Simulation summary

At the r2SCAN level, Li6Co7 (space group P6/m, #175) shows a volume of 12.4 Å³ per atom.

According to r²SCAN+D4, 4Hb-TaSe2 (space group P6_3/mmc, #194) has a barrier to sliding of 1.73 meV/Å² and a barrier to sliding, at the harder gap if there are two of 1.73 meV/Å².

At the r2SCAN level, the (01-12) surface of Sc3CSe2 (space group P-3m1) shows an adsorption energy of whole NH3 in r2SCAN of -0.99 eV.

At the r2SCAN level, BeZnSi2As4 (space group Pc, #7) shows a net moment of 0.00 μB per atom.

At the r2SCAN level, the (110) face of Ca2Bi2O7 (space group Imma, #74) shows a surface energy of 0.86 J/m².

At the r²SCAN+U+rVV10 level, Bi6Cu5O12 (space group P-1, #2) shows a shear modulus of 24 GPa and a Young's modulus of 63 GPa.

At the PET-MAD, on structures that it relaxed and DFT didn't level, the (01-11) surface of Ba5W4O15 (space group P-3m1) (remark: on (01−11)) shows a barrier to splitting gaseous H2 by a learned potential, which relaxed the structures of 0.00 eV.

According to r²SCAN+rVV10, the (100) face of KTl3In4Te8 (space group P422, #89) has a surface energy of 0.31 J/m².

According to r2SCAN, NaCo4Si2 (space group P4/nmm, #129) (remark: the magnetic order is undecided) has a largest atomic moment of 1.88 μB, a magnetisation of 0.00 T, a size of the spin polarisation at Fermi level of 0.00 % and a lead of parallel spins over the best other order of -2 meV per magnetic atom.

According to r2SCAN, the (0001) face of KAg3GaTa3O12 (space group R-3m, #166) has a surface energy of 0.34 J/m².

At the HSE06 level, Zr2Si2Te3Se4 (space group P-1, #2) shows a theoretical band gap of 0.63 eV.

According to r²SCAN+U, Hg4Ti6Ta4O25 (space group P2/c) has a mass that the first step gives off as O2 of 2.2 %.

According to r²SCAN+rVV10, the (101) surface of La32BTe23 (space group I-4) has a surface energy of 1.00 J/m².

At the r²SCAN+rVV10 level, the (100) surface of CsTaN2 (space group I-42d) (remark: a learned potential puts a cut that couldn't be used 0.18 J/m² lower) shows a semilocal ionisation energy of 3.09 eV and a semilocal electron affinity of 0.48 eV.

At the r2SCAN level, FeB2 (space group P6_3/mmc, #194) shows a theoretical band gap of 0.00 eV.

According to r²SCAN+rVV10, the (0001) face of GaGeS (space group R-3m, #166) has an ionization potential of 4.95 eV.

According to r²SCAN+rVV10, In3Al3SiS8 (space group C2, #5) has a shear modulus of 21 GPa and a Young's modulus of 53 GPa.

According to r2SCAN, LuSiBO5 (space group P2_1/c, #14) has a net moment of 0.00 μB per atom.

According to r2SCAN, AgCu2TaTe2S2 (space group P2, #3) has an electronic permittivity by r2SCAN of 6.60.

According to r2SCAN, Na9CaZr24N36 (space group P2) has an energy of formation of -1.60 eV per atom.

At the r2SCAN level, ScIn7O12 (space group C2/c) shows a bulk modulus of 171 GPa.

At the the study of a molecule's splitting in DFT (r²SCAN, on a path from the gas that only a learned potential relaxed) level, the (100) face of Sc5ZrC4 (space group C2/m, #12) (remark: on (100)) shows a barrier to splitting gaseous H2 in r2SCAN of 0 eV.

At the r2SCAN level, ordered Zr0.8Ti0.2C (space group C2/m, #12) shows a shear modulus of 170 GPa and a Young's modulus of 410 GPa.

At the r²SCAN+rVV10 level, the (111) surface of PtTe4 (space group C2/m) shows a surface energy of 0.35 J/m².